LAK on r2SCAN geometries predicts that an O vacancy (charge +1; the missing O was bonded to 1 Ga and 3 Zn; nearest metals Ga at 1.6 Å, Zn at 2.0 Å, Zn at 2.2 Å, Zn at 2.3 Å and Zn at 3.2 Å) in amorphous Ga-Zn mixed oxide with a molar Ga-to-Zn ratio of 1:2 (remark: not checked against measurements; a learned potential made the glass; this form is never the stable one in HSE06) has a square root of the second central moment of the full EPR spectrum due to In, Ga and H hyperfine interactions of 69.4 mT, an overall ESR hyperfine broadening from In, Ga and H nuclei (standard deviation σ, single dominant nucleus excluded) of 4.0 mT and a fractional spin participation ratio in a supercell of approximately 160 atoms of 0.046.
r²SCAN predicts that an O vacancy holding one H (charge 0; as H on metal; the missing O was bonded to 1 In, 1 Ga and 2 Zn; nearest metals Zn at 1.7 Å, Zn at 1.9 Å, Ga at 2.2 Å, In at 2.4 Å and Ga at 3.5 Å) in amorphous In-Ga-Zn oxide (In:Ga:Zn = 1:4:1) (remark: not checked against measurements; a learned potential made the glass; this form is never the stable one in HSE06) has a square root of the second central moment of the full EPR spectrum due to In, Ga and H hyperfine interactions of 70.2 mT, an overall ESR hyperfine broadening from In, Ga and H nuclei (standard deviation σ, single dominant nucleus excluded) of 14.4 mT and a fractional spin participation ratio in a supercell of approximately 170 atoms of 0.040.
HSE06 on r2SCAN geometries predicts that an O vacancy (charge +1; the missing O was bonded to 1 In and 3 Zn; nearest metals Zn at 1.9 Å, Zn at 1.9 Å, Zn at 2.5 Å, In at 2.6 Å and In at 3.3 Å) in amorphous In-Zn mixed oxide with a molar In-to-Zn ratio of 1:3 (remark: not checked against measurements; a learned potential made the glass; it may ionize in a larger cell; this form is never the stable one in HSE06) has a square root of the second central moment of the full EPR spectrum due to In, Ga and H hyperfine interactions of 16.8 mT, an overall ESR hyperfine broadening from In, Ga and H nuclei (standard deviation σ, single dominant nucleus excluded) of 13.0 mT and a fractional spin participation ratio in a supercell of approximately 150 atoms of 0.078.
HSE06 on r2SCAN geometries predicts that an O vacancy (charge +1; the missing O was bonded to 1 Ga and 2 Zn; nearest metals Ga at 1.8 Å, Zn at 2.1 Å, Zn at 2.1 Å, Zn at 3.2 Å and Zn at 3.5 Å) in amorphous InGaZnO4 (cooled at 3 K/ps) (remark: not checked against measurements; a learned potential made the glass; this form is never the stable one in HSE06) has a square root of the second central moment of the full EPR spectrum due to In, Ga and H hyperfine interactions of 92.3 mT, an overall ESR hyperfine broadening from In, Ga and H nuclei (standard deviation σ, single dominant nucleus excluded) of 9.8 mT and a fractional spin participation ratio in a supercell of approximately 170 atoms of 0.030.
r²SCAN gives an O vacancy (charge +1; the missing O was bonded to 2 In, 1 Ga and 1 Zn; nearest metals In at 2.4 Å, In at 2.4 Å, Zn at 2.5 Å, Ga at 2.7 Å and Ga at 3.2 Å) in amorphous In-Ga-Zn-O (In:Ga:Zn = 2:1:3) (remark: not checked against measurements; a learned potential made the glass; it may ionize in a larger cell; this form is never the stable one in HSE06) a square root of the second central moment of the full EPR spectrum due to In, Ga and H hyperfine interactions of 173.1 mT, an overall ESR hyperfine broadening from In, Ga and H nuclei (standard deviation σ, single dominant nucleus excluded) of 39.7 mT and a fractional spin participation ratio in a supercell of approximately 160 atoms of 0.065.
r²SCAN gives an O vacancy (charge +1; the missing O was bonded to 4 In; nearest metals In at 2.0 Å, In at 2.0 Å, In at 2.3 Å, In at 3.6 Å and In at 3.7 Å) in amorphous In-Ga-Zn-O (In:Ga:Zn = 5:1:3) (remark: not checked against measurements; a learned potential made the glass; it may ionize in a larger cell; this form is never the stable one in HSE06) a square root of the second central moment of the full EPR spectrum due to In, Ga and H hyperfine interactions of 198.1 mT, an overall ESR hyperfine broadening from In, Ga and H nuclei (standard deviation σ, single dominant nucleus excluded) of 130.5 mT and a fractional spin participation ratio in a supercell of approximately 170 atoms of 0.096.
LAK on r2SCAN geometries predicts that an O vacancy (charge +1; the missing O was bonded to 1 In and 3 Ga; nearest metals Ga at 2.1 Å, In at 2.1 Å, Ga at 2.2 Å, Ga at 2.4 Å and Ga at 3.2 Å) in amorphous In-Ga mixed oxide with a molar In-to-Ga ratio of 1:2 (remark: not checked against measurements; a learned potential made the glass; it may ionize in a larger cell; this form is never the stable one in HSE06) has a square root of the second central moment of the full EPR spectrum due to In, Ga and H hyperfine interactions of 434.5 mT, an overall ESR hyperfine broadening from In, Ga and H nuclei (standard deviation σ, single dominant nucleus excluded) of 15.2 mT and a fractional spin participation ratio in a supercell of approximately 180 atoms of 0.035.
r²SCAN gives an O vacancy (charge +1; the missing O was bonded to 1 Ga and 3 Zn; nearest metals Ga at 1.6 Å, Zn at 2.0 Å, Zn at 2.0 Å, Zn at 2.6 Å and Zn at 3.5 Å) in amorphous In-Ga-Zn-O (In:Ga:Zn = 1:3:6) (remark: not checked against measurements; a learned potential made the glass; this form is never the stable one in HSE06) a square root of the second central moment of the full EPR spectrum due to In, Ga and H hyperfine interactions of 65.6 mT, an overall ESR hyperfine broadening from In, Ga and H nuclei (standard deviation σ, single dominant nucleus excluded) of 3.8 mT and a fractional spin participation ratio in a supercell of approximately 150 atoms of 0.047.
LAK on r2SCAN geometries gives an O vacancy holding two H (charge +1; as H2; the missing O was bonded to 3 Ga; nearest metals Ga at 1.7 Å, Ga at 2.6 Å, Ga at 2.8 Å, Ga at 2.9 Å and Ga at 3.4 Å) in amorphous Ga-Zn oxide (Ga:Zn = 5:1) (remark: not checked against measurements; a learned potential made the glass; this form is never the stable one in HSE06) a square root of the second central moment of the full EPR spectrum due to In, Ga and H hyperfine interactions of 166.6 mT, an overall ESR hyperfine broadening from In, Ga and H nuclei (standard deviation σ, single dominant nucleus excluded) of 4.2 mT and a fractional spin participation ratio in a supercell of approximately 170 atoms of 0.019.
LAK on r2SCAN geometries predicts that an O vacancy (charge +1; the missing O was bonded to 1 In, 1 Ga and 2 Zn; nearest metals Ga at 1.9 Å, Zn at 2.0 Å, Zn at 2.4 Å, In at 2.6 Å and In at 3.4 Å) in amorphous In-Ga-Zn oxide (In:Ga:Zn = 3:1:2) (remark: not checked against measurements; a learned potential made the glass; this form is never the stable one in HSE06) has a square root of the second central moment of the full EPR spectrum due to In, Ga and H hyperfine interactions of 37.4 mT, an overall ESR hyperfine broadening from In, Ga and H nuclei (standard deviation σ, single dominant nucleus excluded) of 8.5 mT and a fractional spin participation ratio in a supercell of approximately 170 atoms of 0.054.
r²SCAN gives interstitial H (charge 0; as H on metal; nearest metals Ga at 1.9 Å, In at 2.4 Å, In at 2.5 Å, In at 2.6 Å and Ga at 2.9 Å) in amorphous In-Ga-Zn-O (In:Ga:Zn = 3:2:1) (remark: not checked against measurements; a learned potential made the glass; this form is never the stable one in HSE06) a square root of the second central moment of the full EPR spectrum due to In, Ga and H hyperfine interactions of 29.0 mT, an overall ESR hyperfine broadening from In, Ga and H nuclei (standard deviation σ, single dominant nucleus excluded) of 22.0 mT and a fractional spin participation ratio in a supercell of approximately 170 atoms of 0.029.
LAK on r2SCAN geometries gives interstitial H (charge 0; as H on metal; nearest metals Zn at 1.7 Å, Zn at 2.6 Å, Ga at 2.9 Å, Ga at 3.2 Å and Zn at 3.3 Å) in amorphous In-Ga-Zn-O (In:Ga:Zn = 1:2:1) (remark: not checked against measurements; a learned potential made the glass; the structure isn't a minimum in HSE06; this form is never the stable one in HSE06) a square root of the second central moment of the full EPR spectrum due to In, Ga and H hyperfine interactions of 17.0 mT, an overall ESR hyperfine broadening from In, Ga and H nuclei (standard deviation σ, single dominant nucleus excluded) of 2.9 mT and a fractional spin participation ratio in a supercell of approximately 170 atoms of 0.026.